Simulation summary

[SevenNet-0 (machine-learned potential)] orthorhombic TaPt₂ [Pnma]: G_H = 30.83 GPa, Young's modulus (Voigt–Reuss–Hill average) = 88.56 GPa, isotropic Poisson ratio (VRH) = 0.436, isotropic aggregate V_P = 3.742 km s⁻¹, isotropic aggregate V_S = 1.260 km s⁻¹, Debye temperature from elastic wave velocities = 168.4 K
[EAM (force field)] Co2Pd2Ni [I4mm]: G_H = 54.88 GPa, Young's modulus (Voigt–Reuss–Hill average) = 148.9 GPa, C11 = 263.2 GPa, C12 = 109.2 GPa, C13 = 156.4 GPa, C33 = 190.9 GPa
[PET-OMat-S (machine-learned potential)] monoclinic Hf₄S [P2/c]: G_H = 53.61 GPa, Young's modulus (Voigt–Reuss–Hill average) = 138.1 GPa, isotropic Poisson ratio (VRH) = 0.288, isotropic aggregate V_P = 3.928 km s⁻¹, isotropic aggregate V_S = 2.145 km s⁻¹, Debye temperature from elastic wave velocities = 257.1 K
[PET-MAD-S 1.6 (machine-learned potential)] half-Heusler HfPtPb [F-43m]: G_H = 43.74 GPa, Young's modulus (Voigt–Reuss–Hill average) = 117.8 GPa, C11 = 177.1 GPa, C12 = 102.9 GPa, C44 = 48.83 GPa, isotropic Poisson ratio (VRH) = 0.346
[DFT-PBEsol] orthorhombic Cs₂YbBr₃Cl [Immm]: G_H = 8.30 GPa, Young's modulus (Voigt–Reuss–Hill average) = 21.72 GPa, maximum phonon frequency at Γ (simulation cell) = 241.2 cm⁻¹, mixing energy relative to Cs₂YbCl₄ and Cs₂YbBr₄ in the I4/mmm structure = -10.88 meV atom⁻¹, isotropic Poisson ratio (VRH) = 0.308, isotropic aggregate V_P = 2.570 km s⁻¹
[PET-OMAD-S (machine-learned potential)] tetragonal CaZrP [P4/nmm]: G_H = 38.24 GPa, Young's modulus (Voigt–Reuss–Hill average) = 96.37 GPa, C11 = 105.3 GPa, C12 = 68.64 GPa, C13 = 35.05 GPa, C33 = 116.5 GPa
[PET-MAD-S 1.6 (machine-learned potential)] tetragonal ordered Ta₀.₅Nb₀.₅Mo [P4/mmm]: G_H = 71.16 GPa, Young's modulus (Voigt–Reuss–Hill average) = 186.8 GPa, C11 = 291.7 GPa, C12 = 103.4 GPa, C13 = 104.4 GPa, C33 = 288.8 GPa
[DFT-r2SCAN] cubic lead metasilicate [Pm-3m]: G_H = 132.6 GPa, Young's modulus (Voigt–Reuss–Hill average) = 333.2 GPa, C11 = 309.2 GPa, C12 = 187.4 GPa, C44 = 221.7 GPa, isotropic Poisson ratio (VRH) = 0.256; vs experimental value: PbSiO3 (amorphous): Young's modulus 44.08 GPa
[MACE-MPA-0 (machine-learned potential)] Zn3CoF8 [C2/m]: G_H = 38.35 GPa, Young's modulus (Voigt–Reuss–Hill average) = 101.7 GPa, maximum phonon frequency at Γ (simulation cell) = 468.1 cm⁻¹, isotropic Poisson ratio (VRH) = 0.326, isotropic aggregate V_P = 5.696 km s⁻¹, isotropic aggregate V_S = 2.894 km s⁻¹
[SevenNet-0 (machine-learned potential)] cubic ordered V₃As₀.₂₅P₀.₇₅ [Fm-3]: G_H = 50.04 GPa, Young's modulus (Voigt–Reuss–Hill average) = 137.4 GPa, maximum phonon frequency at Γ (simulation cell) = 253.4 cm⁻¹, mixing energy relative to V₃P and V₃As in the Pm-3n structure = 2.277 meV atom⁻¹, isotropic Poisson ratio (VRH) = 0.373, isotropic aggregate V_P = 6.250 km s⁻¹
[MACE-MPA-0 (machine-learned potential)] BaCu2Si [P63/mmc]: G_H = 26.96 GPa, Young's modulus (Voigt–Reuss–Hill average) = 68.75 GPa, C11 = 142.4 GPa, C12 = 46.34 GPa, C13 = 15.56 GPa, C33 = 64.51 GPa
[MACE-MPA-0 (machine-learned potential)] orthorhombic Ta₅Pd [Cmmm]: G_H = 53.58 GPa, Young's modulus (Voigt–Reuss–Hill average) = 148.1 GPa, maximum phonon frequency at Γ (simulation cell) = 158.4 cm⁻¹, isotropic Poisson ratio (VRH) = 0.382, isotropic aggregate V_P = 4.217 km s⁻¹, isotropic aggregate V_S = 1.843 km s⁻¹
[MACE-MPA-0 (machine-learned potential)] tetragonal Sc₄IrBi₂ [I4/mcm]: G_H = 23.45 GPa, Young's modulus (Voigt–Reuss–Hill average) = 60.06 GPa, C11 = 80.18 GPa, C12 = 46.32 GPa, C13 = 15.48 GPa, C33 = 96.51 GPa
[PET-MAD-S 1.6 (machine-learned potential)] Cs2NH5 [Cm]: G_H = 4.11 GPa, Young's modulus (Voigt–Reuss–Hill average) = 10.62 GPa, isotropic Poisson ratio (VRH) = 0.293, isotropic aggregate V_P = 2.196 km s⁻¹, isotropic aggregate V_S = 1.187 km s⁻¹, Debye temperature from elastic wave velocities = 144.6 K
[PET-MAD-S 1.6 (machine-learned potential)] Zr3Sb4 [I4/mmm]: G_H = 43.82 GPa, Young's modulus (Voigt–Reuss–Hill average) = 107.6 GPa, C11 = 111.0 GPa, C12 = 75.75 GPa, C13 = 33.15 GPa, C33 = 99.37 GPa
[PET-OMat-S+D3(BJ) (machine-learned potential)] Mg2HgZnS4 [I-42m]: G_H = 19.93 GPa, Young's modulus (Voigt–Reuss–Hill average) = 53.99 GPa, C11 = 79.01 GPa, C12 = 55.51 GPa, C13 = 53.92 GPa, C33 = 73.68 GPa